surface obtained by adsorbing 7.8 HF per nm² on the bare (101) face of anatase TiO2, removal of one surface atom as H2O(g), 1.16 nm² cell by RPBE//r2SCAN+rVV10 (remark: not checked against measurements; a rebuilt layer, which a real surface needn't reach; an upper bound) => E_removal (easiest site found, any ligands from the surface) 0.42 eV
gaseous AlOF⁻, doublet, anion of: fluorooxoaluminium by ωB97X-D3(BJ) => ZPE 0.118 eV
gas-phase dissociation SnHEt2 → SnHEt + C2H5 by B2GP-PLYP-D3(BJ)//ωB97X-D3(BJ) (remark: not checked against measurements) => bond dissociation energy (BDE) at 0 K 1.49 eV
C2H6 adsorbed on Si-terminated PtSi(011) (axes b < a < c) by rev-vdW-DF2 (remark: this method missed its lab check on binding energies) => harmonic free energy of adsorption at 10 Pa and 200 °C 0.71 eV, harmonic free energy of adsorption at 10 Pa and 300 °C 0.89 eV, harmonic free energy of adsorption at 10 Pa and 400 °C 1.07 eV
β-Si3N4(0001) surface with 6.0 NH2 groups and 6.0 NH groups per nm², etch step (*N)2(*NH)GeF + H2O(g) → (*N)2GeF(OH)···*NH2 (H2O adding across the Ge-N back bond (to *NH); Ge in place of the reacting Si atom), 1.50 nm² cell by rev-vdW-DF2//r2SCAN+rVV10 (remark: r2SCAN+rVV10 missed its lab check on barriers) => Ea (from the adsorbed state) 1.30 eV, barrier height relative to the separated reactants 0.85 eV, backward barrier 0.65 eV
reaction MoO(PhEt)* → Mo(PhEt)* + O* on Mo(321), PhEt: ethylbenzene by RPBE//rev-vdW-DF2 => intrinsic activation energy of the surface step, from the adsorbed reactant 0.90 eV
one Cu atom replacing one Si atom 6.1 Å under the Si-terminated (111) face of CoSi2 by rev-vdW-DF2 => height h of Cu above the top atoms of the bare surface -6.12 Å, off-center displacement of Cu 0.02 Å, nearest-neighbor Cu–Co distance 2.35 Å, nearest-neighbor Cu–Si distance 2.66 Å, Cu Bader charge 0.05 e, maximum host-atom displacement Δr_max 0.04 Å
tetragonal SnO2 (P42/mnm) doped with 8.6×10²⁰ cm⁻³ Ge (3.12% of the Sn sites), periodic array of neutral dopants, at the undoped r2SCAN lattice, no spin-orbit coupling by DFT-r2SCAN (remark: not checked against measurements) => zone-folding-corrected conduction-band group velocity relative to the undoped band's, at the Fermi level that one electron per dopant would give 1, conduction-band unfolding weight at the nominal Fermi energy for one electron per impurity 99 %, germanium admixture in the conduction band at the level reached if each dopant gave one electron 2.0 %, percentage contribution of the replaced atom to the undoped conduction band, at the level it would fill to if each dopant gave one electron 1.7 %